Computed values

At the r2SCAN level, Co3Pd2RuSi3 (Amm2, orthorhombic) (shear strain of +0.75% between the [001] and [100] directions) shows a net spin moment of 0.42 μ_B/atom.